DFT results

According to LDA, HgMgC$_4$N$_4$S$_4$ [I$\bar{4}$, No. 82] (remark: doubtful: it relaxed to a cell whose proportions differ from the given one's by over 8%) has a mean atomic volume of 17 Å³/atom.

According to AM05, D019 InTi$_3$ [P6$_3$/mmc, No. 194] has a ΔH$_f$ of -0.2 eV/atom.

At the AM05 level, antifluorite Rh$_2$As shows a ΔH$_f$ of -0.4 eV/atom.

At the r²SCAN level, VW$_2$NbC$_4$ [Cmm2, No. 35] shows an electron-phonon coupling strength λ of 0.820 and an electronic mean free path ℓ at room temperature of 2.343 nm.